DFT results

Crystal & Space group & Case & Theory & Remark & Result \\
\hline
LaSc2S4I & P4/mmm & - & PBE & - & hole eff. mass (directional harmonic avg.) 0.614 m_e; Hill shear modulus 14.62 GPa; modulus of elasticity (Hill average) 40.07 GPa; second-order elastic constant C$_{11}$ 84.40 GPa; second-order elastic constant C$_{12}$ 54.77 GPa \\
ordered MoS$_{0.5}$Te$_{1.5}$ & Imm2 & +0.5% (010) biaxial strain & optB88-vdW & doubtful & hole eff. mass (directional harmonic avg.) 0.982 m_e \\
Cl4 Cr3 In1 O4 & - & nanosheet, in-plane ε$_{xx}$ = ε$_{yy}$ = +1.5% & PBEsol & - & hole eff. mass (directional harmonic avg.) 0.893 m_e; largest on-site spin moment 2.868 μB; strain energy 4.262 meV per atom; mean in-plane 2D stress (positive = tensile) 2.272 N/m \\
ordered Ba$_{0.5}$Sr$_{0.5}$ZrO$_{3}$ & Amm2 & +2.4% [001] uniaxial strain & PBEsol & doubtful & hole eff. mass (directional harmonic avg.) 1.484 m_e \\
Ba2ZnGe2O7 & P-421m & - & LDA & - & hole eff. mass (directional harmonic avg.) 3.045 m_e \\
monoclinic HfO2 & P21/c & - & PBEsol & doubtful & hole eff. mass (directional harmonic avg.) 2.622 m_e \\
fluorite-type SnO$_{2}$ & Fm$\bar{3}$m & same cell size and shape as ZrO$_{2}$ & PBEsol & - & hole eff. mass (directional harmonic avg.) 1.041 m_e \\
Cl3 Cs2 Hf1 I3 & R3m & - & PBE & - & hole eff. mass (directional harmonic avg.) 0.891 m_e \\
Cr1 P1 S4 & C2/m & - & LDA & doubtful & hole eff. mass (directional harmonic avg.) 1.031 m_e \\
Ga4Al2P3As3 & P3m1 & +1% uniaxial strain along [11-20], other dimensions held & r2SCAN+D3(BJ) & - & hole eff. mass (directional harmonic avg.) 0.266 m_e \\
Be1 F4 Na1 Rb1 & P6$_{3}$ & same cell size and shape as KNaBeF$_{4}$ & r²SCAN & doubtful & hole eff. mass (directional harmonic avg.) 6.054 m_e \\
LiAgNb2O6 & R3 & +3.6% biaxial strain in the (0001) plane, other dimensions held & PBE & doubtful & hole eff. mass (directional harmonic avg.) 3.102 m_e \\